Simulation summary

VO(AsO₄) (vanadyl arsenate) (P4/n)
functional: r²SCAN
ρ_calc: 3.97 g/cc
decomposition energy ΔEd (compound minus competing phases): 11 meV/atom
atomisation energy per atom: 4.96 eV per atom

YbO (Fm-3m)
functional: PBE
ρ_calc: 11.23 g/cc
decomposition energy ΔEd (compound minus competing phases): -360 meV/atom
atomisation energy per atom: 5.24 eV per atom
total density of states (TDOS) at EF: 0.59 per eV per atom